Q: What does r²SCAN give for orthorhombic NiGe4 [No. 65] (non-spin-polarized)?
A: The ρ is 6.82 g/cc, the E_coh is 3.78 eV per atom and the electronic density of states at the Fermi level N(E_F) is 0.401 per eV per atom.